Computed values

Q: What does r²SCAN+U give for CaNiO2 [R-3m]?
A: The volume is 11.1 Å³/atom.

Task: estimate the r2SCAN meta-GGA result for Zr16Cd5Ga5N8 [R3m].
Answer: volume 16.9 Å³/atom

Q: What does r²SCAN+U give for CdMnTeO6 [P312]?
A: The volume is 11.9 Å³/atom.

Q: What does r2SCAN meta-GGA give for Ni5Zn3In2 [C2/m]?
A: The volume is 13.1 Å³/atom.